DFT results

Task: estimate the r2SCAN+rVV10 result for the etch step *TiF2 + *F → TiF3(g) (the Ti is an adatom, and takes F from the terrace) on (0001) surface of titanium carrying 7.6 F per nm² on the terrace (cell area 1.19 nm²) (remark: r2SCAN+rVV10's magnetism here may be an artefact).
Answer: titanium-fluorine distance in the transition-state geometry, for the bond that forms 2.89 angstrom, Ti-F distance at the transition state, a bond that the reaction breaks, shorter of two 2.82 angstrom, Ti–F distance at the saddle point, longer of two bonds broken by the reaction 3.84 angstrom and minimum possible magnitude of the TS imaginary frequency 106 cm⁻¹